First-principles data

PBE+D3(BJ) run on GeSiO4(010) surface (Cmmm, no. 65), 6.1 Å film (remark: doubtful: it includes the strain energy of another functional's geometry) finished: surface energy = 1.09 J/m²
PBE+D3(BJ) run on LiC(010) surface (Immm, no. 71), 7.2 Å film (remark: doubtful: it includes the strain energy of another functional's geometry) finished: surface energy = 1.13 J/m²
PBEsol run on InAlGaN3 (Cm, no. 8) (remark: doubtful: it includes the strain energy of another functional's geometry) finished: energy of mixing from InAl2N3 and InGa2N3 in the Cm structure = 0.555 meV/atom
r2SCAN+D4 run on Sb4Se3Te3 (C2/m, no. 12), 2D slab, 1 layer finished: mean electron mass = 0.12 electron masses